First-principles data

monoclinic (P21/c) ZrO2 with Be on 3.12% of the cation sites and compensating vacancies on 1.56% of the O sites, clamped to the polar phase's (001) plane at -2% biaxial strain, in its own lowest orientation, one quasi-random Zr31BeO63 cell by r2SCAN+rVV10 (remark: not checked against measurements) -> mean static permittivity (at fixed strain) 18.8, static permittivity normal to the film (at fixed strain, with its long axis along the film's normal and its twofold axis in the film's plane) 16.2, mean optical permittivity 4.84, lowest principal static permittivity (at fixed strain) 16.1, middle principal static permittivity (at fixed strain) 19.9, highest principal static permittivity (at fixed strain) 20.3
tetragonal (P42/nmc) Hf0.5Zr0.5O2 with Gd on 3.12% of the cation sites and F on 1.56% of the anion sites, stress-free, one quasi-random Zr16Hf15GdO63F cell by r2SCAN meta-GGA (remark: the same calculation in r2SCAN+rVV10 missed its lab check; functionals disagree widely) -> mean static permittivity (at fixed strain) 88.9, lowest principal static permittivity (at fixed strain) 18.3, middle principal static permittivity (at fixed strain) 121.7, highest principal static permittivity (at fixed strain) 126.7
Al-doped rutile TiO₂ with 2 Al replacing Ti and 1 O vacancy per 16 formula units, one quasirandom supercell at zero stress, space group Cm, ideal rutile setting a ≤ b, single-domain response at constant strain and 0 K by DFT-LDA (remark: the same calculation in r2SCAN+rVV10 missed its lab check; the cell is polar, so this may be a frozen ferroelectric's response; undoped rutile TiO2 comes out much too soft) -> mean static permittivity 126, static permittivity along a 112, static permittivity along b 112, static permittivity along c 156
polar orthorhombic (Pca21) Hf0.5Zr0.5O2 with La on 6.25% of the cation sites, Sc on 6.25% of the cation sites and compensating vacancies on 3.12% of the O sites, stress-free, one quasi-random Hf14Zr14La2Sc2O62 cell by r2SCAN+rVV10 (remark: the polar phase is strongly distorted) -> mean static permittivity (at fixed strain) 25.7, static permittivity along the long axis a (at fixed strain) 21.6, static permittivity along b (at fixed strain) 26.2, static permittivity along the polar axis c (at fixed strain) 29.4